Computed values

Crystal & Case & Method & Remark & ¹⁷O C_Q [MHz] \\
\hline
amorphous Ga-Zn oxide (Ga:Zn = 1:5) & O atom (bonded to 5 Zn; 2.91 Å from the defect) at interstitial H (charge +1; as a hydroxyl; nearest metals Zn at 2.4 Å, Zn at 2.5 Å, Zn at 2.5 Å, Zn at 2.6 Å and Zn at 2.8 Å) & LAK on r²SCAN geometries & such values missed their lab check; a learned potential made the glass; includes a lasting rearrangement of the glass & 2.65 \\